Simulation summary

DD-PBE0 on HSE06 geometries run on o-hafnia [Pca21], V_O–Mg_Hf complex, charge +1, spin 1/2, on the O site with 3 Hf at a mean 2.10 Å, about C1 symmetry, nucleus: Hf with 7 O at 2.09 to 2.21 Å, 2.14 Å from the atom with the most spin (remark: this charge is never the stable one; the electron may be partly the host's own) finished: spin-up minus spin-down electron count in the atom's Voronoi cell = -0.011 electrons